First-principles data

Within DFT-r2SCAN, an In atom (bonded to 5 O; to 6 O without the defect; 2.29 Å from the defect) at an O vacancy (charge 0; the missing O was bonded to 2 In and 1 Zn; nearest metals Zn at 1.7 Å, In at 1.8 Å, In at 2.3 Å, Ga at 3.2 Å and Ga at 3.2 Å) in a-InGaZnO4 (cooling rate 270 K/ps) (remark: not checked against measurements; a learned potential made the glass; with the core hole its sign may differ) is found to have an initial-state In 1s core-level binding energy shift relative to the In average in the defect-free film of -0.15 eV and a change in the atom's initial-state In 1s binding energy on introducing the defect of 0.51 eV.